DFT results

Crystal, Symmetry, Case, Functional, Result, expt.
triclinic S₆SeTe₃Zn₁₀, No. 1, -, r2SCAN meta-GGA, electron effective mass 0.16 m_e, -
rutile-type O₂Si, -, "neutral missing Si atom, 24-site supercell, μ_Si at the Si-rich limit", MACE-MPA-0+D3(BJ) (machine-learned potential), formation energy 14.03 eV, -
Nb2W2Mo, I4/mmm, -, DFT (PBE), density of states within about 0.4 eV of the Fermi level 0.513 states/eV per atom, -
PtSnSe, P213, -, PW91, computed widest gap near the Fermi level 0.414 eV; computed gap between filled and empty levels 0.414 eV, -
hcp Cu, P63/mmc, "(10-10) surface, 13.1 Å film", WC, density of states within about 0.2 eV of the Fermi level 0.358 states/eV per atom, -
rocksalt AgCl, No. 225, "Li incorporated on the Ag sublattice, site fraction 1/16", PET-OMat-S (machine-learned potential), substitution energy -2.64 eV, -
AgCo, -, "slab model of the (112̄0) surface, t ≈ 8 Å, outermost Ag atoms replaced with Cu", DFT (PBEsol), computed band gap 0.00 eV, -
trigonal ordered Sn₀.₇₅Si₀.₂₅, No. 156, -, DFT (PBE), density of states within about 0.2 eV of the Fermi level 0.084 states/eV per atom, -
VOCl, Pmmn, -, DFT (PBEsol), magnetic moment 0.67 μB/atom, -
(100)-oriented tetragonal Al₄CuRu surface, No. 97, thickness t = 9.0 Å, DFT-LDA, density of states within about 0.2 eV of the Fermi level 0.576 states/eV per atom, -
(110)-oriented zincblende AsGa surface, No. 216, thickness t = 10.1 Å, MACE-MPA-0 (machine-learned potential), surface energy 0.58 J/m2, "surface energy = 0.76 J/m² ((110) face, fracture surface energy)"
orthorhombic CoNi₂Si₆, No. 71, -, r²SCAN+rVV10, volume 12.6 Å³/atom, -